{"formula": "HfZr2N", "sg": "C2, no. 5", "case": "ε_[100] = +1%, uniaxial", "xc": "r2SCAN meta-GGA", "average volume per atom [Å³/atom]": 18.1}